DFT results

[r2SCAN] K2BaCu(NO2)6 [Fmmm]: electron effective mass for density of states calculations = 3.0 mₑ, conduction band effective density of states Nc at 300 K = 1.3e+20 cm^-3, gap to the next-higher conduction band in the same spin channel = 0.86 eV, separation between Ec↑ and Ec↓ = 0.81 eV, mh = 3.7 mₑ, m*_DOS,h = 8.5 mₑ
[r2SCAN] Yb2S3 [Pnma]: mean Bader basin volume V_Bader of Yb = 14.3 Å³, mean Bader basin volume V_Bader of S = 25.4 Å³
[r2SCAN] YEr2Li3Se6 [C2/m, monoclinic]: average QTAIM charge of Li = 0.91 e, average QTAIM charge of Er = 1.90 e, average QTAIM charge of Y = 1.96 e, average QTAIM charge of Se = -1.41 e
[r2SCAN] Al3Hf2Ge2 [C2/m, monoclinic]: Fermi-level density of states g(EF) in the presence of SOC = 0.38 per eV per atom
[r2SCAN] IrRhGe4 [C2/c, monoclinic]: elastic modulus c44 = 23.1 GPa, elastic modulus c55 = 23.0 GPa, elastic modulus c66 = 16.2 GPa, elastic modulus c15 = -2.0 GPa, elastic modulus c25 = 1.8 GPa, elastic modulus c35 = 0.3 GPa
[HSE06] Co2VPaH6 [R-3m, rhombohedral]: calculated Eg = 0.00 eV
[r2SCAN] Np2CeSr3N6 [C2/m, monoclinic]: number of 5d electrons per cerium atom in filled states = 1.7, occupied Ce 5d band centre relative to the VBM = -2.72 eV, number of 4f electrons per cerium atom in filled states = 0.9, occupied Ce 4f band centre relative to the VBM = -1.69 eV, number of 6d electrons per neptunium atom in filled states = 1.7, occupied Np 6d band centre relative to the VBM = -2.82 eV
[r2SCAN] GaSc3C [Pm-3m, cubic]: minimum Sc–C interatomic distance = 2.23 Å, minimum Sc–Ga interatomic distance = 3.16 Å
[r2SCAN] IrFeZr [Imma, orthorhombic]: D(EF) = 0.54 per eV per atom
[r2SCAN] Ir4Ta3Ti [P4/mmm, tetragonal]: unscreened Drude plasma frequency ħω_p = 6.11 eV, lowest principal unscreened plasma frequency = 5.02 eV, lowest-energy plasmon = 14.40 eV, solar absorptance αs (opaque) = 41 %, visible transmittance T_vis at a film thickness of 10 nm = 18 %, bandwidth of hyperbolic dispersion = 0.00 eV
[r2SCAN] Ga2AgNiLa [P4/nmm, tetragonal]: ΔHf = -0.53 eV per atom
[r2SCAN] Mg6Ca6Sr [Immm, orthorhombic]: strontium 4d density of states at the Fermi energy per eV per strontium atom = 0.94, calcium 3d density of states at the Fermi energy per eV per calcium atom = 0.80
[r2SCAN] Ti3YSr4O12 [Im-3m, cubic]: μ0M = 0.045 T, spin polarization at EF = -81 %
[r2SCAN+rVV10] LiSO3F (lithium fluorosulfonate) [C2/m, monoclinic]: shear modulus = 10.2 GPa, Young's modulus = 26.0 GPa, transverse contraction ratio = 0.27, theoretical density = 2.41 g/cm3, K = 18.1 GPa, Ranganathan–Ostoja-Starzewski anisotropy index = 3.3
[r2SCAN] HfCr2Tl3S6 [C2/m, monoclinic]: Fermi-level density of states g(EF) in the presence of SOC = 0.22 per eV per atom
[r2SCAN] Fe4Hf3Ge2Si2 [Immm, orthorhombic]: product of resistivity and electron mean free path along the least favourable axis = 38.2 ×10⁻¹⁶ Ω m²